Computed values

Crystal; Space group; Functional; Result
trigonal calcium magnesium hydride (Ca2MgH6); No. 164; r²SCAN with spin–orbit coupling; "spin splitting ΔEVB 0.00 meV; linear-in-k valence-band spin-splitting parameter 0.00 eV Å; conduction-band spin splitting 0.00 meV; spin-splitting coefficient α for conduction electrons 0.00 eV Å"
BaSr3Zr4O12; Pm; r²SCAN with spin–orbit coupling; "spin splitting ΔEVB 0.00 meV; conduction-band spin splitting 0.00 meV"
monoclinic magnesium zirconium oxide (Mg2ZrO4); No. 12; r²SCAN with spin–orbit coupling; "spin splitting ΔEVB 0.00 meV; linear-in-k valence-band spin-splitting parameter 0.00 eV Å; conduction-band spin splitting 0.00 meV; spin-splitting coefficient α for conduction electrons 0.00 eV Å"
orthorhombic RbKCdSn intermetallic; No. 38; r²SCAN with spin–orbit coupling; "spin splitting ΔEVB 0.00 meV; conduction-band spin splitting 0.00 meV; spin-splitting coefficient α for conduction electrons 0.16 eV Å"
tetragonal thallium magnesium fluoride (Tl3Mg2F7); No. 139; r²SCAN with spin–orbit coupling; "spin splitting ΔEVB 0.00 meV; linear-in-k valence-band spin-splitting parameter 0.00 eV Å; conduction-band spin splitting 0.00 meV; spin-splitting coefficient α for conduction electrons 0.00 eV Å"
hexagonal Sc3C2Br; No. 194; r²SCAN with spin–orbit coupling; "spin splitting ΔEVB 0.00 meV; linear-in-k valence-band spin-splitting parameter 0.00 eV Å; conduction-band spin splitting 0.00 meV; spin-splitting coefficient α for conduction electrons 0.00 eV Å"
K2Pb2O3; I213; r²SCAN with spin–orbit coupling; "spin splitting ΔEVB 0.00 meV; linear-in-k valence-band spin-splitting parameter 0.12 eV Å; conduction-band spin splitting 82 meV; spin-splitting coefficient α for conduction electrons 0.95 eV Å"
ZnSnTeO6; P321; r²SCAN with spin–orbit coupling; "spin splitting ΔEVB 0.00 meV; conduction-band spin splitting 0.00 meV"
C20H13Cl2N3; P-1; r²SCAN with spin–orbit coupling; "spin splitting ΔEVB 0.00 meV; linear-in-k valence-band spin-splitting parameter 0.00 eV Å; conduction-band spin splitting 0.00 meV; spin-splitting coefficient α for conduction electrons 0.00 eV Å"
monoclinic rubidium calcium mercury selenide (Rb2CaHg2Se4); No. 12; r²SCAN with spin–orbit coupling; "spin splitting ΔEVB 0.00 meV; linear-in-k valence-band spin-splitting parameter 0.00 eV Å; conduction-band spin splitting 0.00 meV; spin-splitting coefficient α for conduction electrons 0.00 eV Å"
orthorhombic BaSbO2Cl; No. 63; r²SCAN with spin–orbit coupling; "spin splitting ΔEVB 0.00 meV; linear-in-k valence-band spin-splitting parameter 0.00 eV Å; conduction-band spin splitting 0.00 meV; spin-splitting coefficient α for conduction electrons 0.00 eV Å"
monoclinic Li2BaGeSe2S2; No. 5; r²SCAN with spin–orbit coupling; "spin splitting ΔEVB 4 meV; linear-in-k valence-band spin-splitting parameter 0.09 eV Å; conduction-band spin splitting 0.00 meV; spin-splitting coefficient α for conduction electrons 0.05 eV Å"
C10H9NO; P21; r²SCAN with spin–orbit coupling; "spin splitting ΔEVB 0.00 meV; conduction-band spin splitting 0.00 meV"
monoclinic potassium vanadium oxide (KV3O8); No. 11; r²SCAN with spin–orbit coupling; "spin splitting ΔEVB 0.00 meV; linear-in-k valence-band spin-splitting parameter 0.00 eV Å; conduction-band spin splitting 0.00 meV; spin-splitting coefficient α for conduction electrons 0.00 eV Å"
C38H38O2; P-1; r²SCAN with spin–orbit coupling; "spin splitting ΔEVB 0.00 meV; linear-in-k valence-band spin-splitting parameter 0.00 eV Å; conduction-band spin splitting 0.00 meV; spin-splitting coefficient α for conduction electrons 0.00 eV Å"
rhombohedral K2HgBrCl3; No. 166; r²SCAN with spin–orbit coupling; "spin splitting ΔEVB 0.00 meV; linear-in-k valence-band spin-splitting parameter 0.00 eV Å; conduction-band spin splitting 0.00 meV; spin-splitting coefficient α for conduction electrons 0.00 eV Å"